Compound; Theory; Remark; Result
P4/nmm LaOF (100)/F-43m SiGe (110) junction; r²SCAN+rVV10; -; "ideal work of separation 1.76 J m-2; shortest interatomic distance across the interface 1.72 Å; interface dipole Δ -3.53 eV"
P42/mmc PtS (101)/P212121 ZnO2H2 (001); r²SCAN+rVV10 with HSE06 band edges; -; "valence-band offset (PtS minus ZnO2H2) 2.05 eV; conduction-band offset (PtS minus ZnO2H2) -1.30 eV"
Fd-3m MgAl2O4(100) on Pnnm FeP2(101); r²SCAN+rVV10 with HSE06 band edges; -; "valence-band offset (MgAl2O4 minus FeP2) -3.23 eV; conduction-band offset (MgAl2O4 minus FeP2) 2.43 eV"
P-3m1 Sb2Te (0001) contact on Pmna PdP2O6 (210); r²SCAN+rVV10 with HSE06 band edges; this method failed a lab check: a barrier's change between two metals on one substrate; "n-type Schottky barrier height 2.26 eV; p-type Schottky barrier height 1.70 eV"